| formula | symmetry | system | lab value | functional | remark | work function [eV] |
|---|---|---|---|---|---|---|
| GaAlSb2 | Cm | (010) surface, 8.4 Å film | - | DFT (r2SCAN) | - | 4.65 |
| monoclinic dicopper tin trisulfide(010) | - | 5.7 Å thin film | - | PBE+D3 | doubtful | 4.88 |
| dicobalt carbide(001) | Pnnm | 4.2 Å thin film | - | DFT-LDA | - | 5.45 |
| TiPtGe2 | Pmc21 | (010) surface, 19.4 Å film | - | DFT (PBE) | - | 4.81 |
| Tl2VCS | P-6m2 | (11-20) surface, 6.9 Å film | - | DFT (PBE) | - | 3.41 |
| C2 N3 Ti5(100) | C2/m | 4.4 Å thin film | - | DFT (PBEsol) | - | 4.06 |
| L12 AuPd3 | Pm-3m | (111) surface, 9.1 Å film | - | DFT (PBEsol) | - | 5.44 |
| Sc2 Se2 Te1 | - | As on the Te site in a sheet, 1 of 7 replaced | - | vdW-DF-cx | - | 6.09 |
| cesium graphite(10-10) | P6/mmm | 17.2 Å thin film | - | PW91 | - | 2.86 |
| Mo1 Re1 S2 Se2 | Cm | two-dimensional structure, 1 ML | - | PBE+D3(BJ) | doubtful | 4.69 |
| WPt3 | I4/mmm | (100) surface, 9.8 Å film | - | DFT (PBEsol) | - | 5.48 |
| FeSi-type RuGe(001) | - | 9.8 Å thin film | - | hybrid DFT (HSE06) | - | 4.66 |
| gold | - | film, in (111) orientation,, ~7 Å thick, outermost Au replaced by Ag | - | DFT (r2SCAN) | - | 4.62 |
| Au2 Sc1(001) | I4/mmm | 8.8 Å thin film | - | DFT (PBE) | - | 4.80 |
| fcc aluminum(001) | - | 10.1 Å thin film | work function 4.41 eV (fcc, (001) face) | DFT (r2SCAN) | - | 4.41 |
| TiTe2 | - | Sb substituting for Ti in a sheet, 25% Sb | - | DFT-LDA | doubtful | 5.11 |